FeSi-type RuSi in P213, -0.5% uniaxial strain along [110] by r2SCAN -> lowest optical-branch frequency at the BZ center (negative for an imaginary mode) 166.2 cm^-1
Cs₄AuBr₃ in Cmmm, #65 by r2SCAN+D4 -> volume 48.1 Å³/atom
CaPtLi₂ in P4/mmm, #123 by optPBE-vdW -> enthalpy of formation -0.45 eV/atom
Ga₃In₂S₂ in R3̄m, #166 by LDA -> electronic DOS in a window of about ±0.2 eV centered on the Fermi energy 0.333 states/eV per atom
Y₂SiSe in R3̄m, #166, on the lattice of Sc2SiSe by r2SCAN -> avg. NN distance r_NN 2.730 Å, mean bond length between the Y site and its 6 nearest neighbours 2.744 Å
Ta6MoRh in Cmmm, on the lattice of V6MoRh by HSE06 -> calculated VBM–CBM gap 0.00 eV
cadmium thioaluminate in I4/m, #87 by PET-OMat-S (machine-learned potential) -> highest phonon frequency at q = 0 for the cell used in the calculation 473.7 cm^-1
TaWSe3S in Pm, +1.5% biaxial strain in the (001) plane by r2SCAN+D3(BJ) -> distance from tantalum to the furthest atom in its first coordination sphere 2.587 Å, out-of-plane strain ε_⊥ for the (001) orientation -0.506 %
LaLuInF7 in Amm2 by PBEsol (remark: without LO-TO splitting) -> highest phonon wavenumber at q = 0 (without LO–TO splitting) 493 cm^-1
Ca₂SeF₂ in I4/mmm, #139 by HSE06 -> CBM effective mass 1.30 mₑ
AgAuAlGaSe4 in I-4 by TASK -> calculated VBM–CBM gap 1.30 eV
WGe₅C₆ in C222, #21 by PET-OMat-S (machine-learned potential) -> enthalpy of formation 0.55 eV/atom
fluorite-type nickel disilicide, +1.2% biaxial strain in the (111) plane by r2SCAN -> calculated VBM–CBM gap 0.00 eV
Rb₂Mg₂PBi in P4mm, #99 by PBEsol -> B_0 23 GPa
zirconium trisulfide in P2₁/m, #11, +1.5% uniaxial strain along [010] by rVV10 -> lowest optical-branch frequency at the BZ center (negative for an imaginary mode) 75.43 cm^-1
TiMoAl4 in Amm2 by PBEsol -> volume 15.2 Å³/atom
yttrium orthovanadate in Cmcm, #63 by PBEsol -> enthalpy of formation -3.03 eV/atom
Ti₂Ta₂Cr in P1̄, #2 by r2SCAN -> lattice constant a 3.119 Å, lattice constant b 5.344 Å, c lattice constant 5.326 Å, theoretical density 10.42 g cm⁻³, avg. NN distance r_NN 2.620 Å, average distance d_avg from Cr to the 8 nearest atoms 2.624 Å
AlIn3SnO8 in Cm by HSE06 (remark: doubtful: it includes the strain energy of another functional's geometry) -> energy of mixing ΔE_mix (reference states: In₄SnO₈ and Al₄SnO₈, both in space group C2/m) 6.395 meV atom⁻¹
SrCaPt3Zn in R3m, -0.75% uniaxial strain along [1-100] by r2SCAN+SOC -> calculated VBM–CBM gap 0.00 eV
SnPb₃Cl₈ in Cm, #8 by r2SCAN -> average distance d_avg from Pb to the 7 nearest atoms 2.981 Å, average distance d_avg from Sn to the 7 nearest atoms 2.979 Å
Ti₅Ir in Cmmm, #65 by PBEsol -> electronic DOS in a window of about ±0.2 eV centered on the Fermi energy 1.367 states/eV per atom, Hill-averaged shear modulus G_H 54.39 GPa, VRH Young's modulus 145.3 GPa, Drude plasma energy ħω_p averaged over directions 3.851 eV, orientationally averaged ρλ figure of merit 8.857 10⁻¹⁶ Ω m², ν (Hill average) 0.336
ordered Sr₀.₇₅Ca₀.₂₅O in Pm3̄m, #221, -0.5% uniaxial strain along [001] by HSE06 -> calculated VBM–CBM gap 4.81 eV
Mg₄Au₄GaSn₃ in P4̄3m, #215 by PBEsol -> electronic DOS in a window of about ±0.4 eV centered on the Fermi energy 0.338 states/eV per atom